Computed values

| formula | case | functional | gold–oxygen separation (3 closest O atoms neighbouring Au or its initial position) [Å] | spring constant for stretching between gold and each of the 3 closest oxygen atoms adjacent to it or to its initial position [eV/Å²] | Au–O distance (4th to 6th nearest O among the neighbors of Au and of its initial site) [Å] | stretching constant k(Au–O) for the 4th–6th nearest O among atoms neighboring Au or its starting site [eV/Å²] |
|---|---|---|---|---|---|---|
| α-Al2O3 | Au atom occupying an Al lattice site, q = -2, Au displaced from the lattice site after relaxation | HSE06 hybrid DFT | 2.07 | 11.7 | 2.65 | 2.3 |